Computed values

Nb7Co6 (R-3m) by DFT (r2SCAN) => density of states within about 0.4 eV of the Fermi level 1.008 states/eV per atom
Au7Co (Fm-3m), lattice parameters set to Ir7Co values by HLE17 => net magnetic moment 0.19 μB per atom
In4Ga3AlAs8 (P-4m2), +3% axial strain in the [110] direction by hybrid DFT (HSE06) => volume 25.8 Å³ per atom
PbZn3Te4 (I-42m) by hybrid DFT (HSE06) => volume 33.1 Å³ per atom